First-principles data

| Crystal | Space group | Theory | Magnetic moment per atom [μ_B/atom] |
|---|---|---|---|
| Y2Cl3 | C2/m | r²SCAN+D4 | 0.00 |